When orthorhombic Cs2MnFeS4 [Imm2, No. 44] (-2% isotropic strain within the (001) plane) is calculated with PET-OMat-S (machine-learned potential) (remark: not the ground state), the E_strained − E_unstrained is 2.220 meV per atom and the mean in-plane normal stress in the tension-positive convention is -0.657 GPa.